LDA run on θ-aluminium oxide(001) surface [C2/m, No. 12], thickness t = 5.4 Å finished: theoretical electronic band gap = 3.17 eV; vs observed: bulk Al2O3 (θ, C2/m): band gap 7.4 eV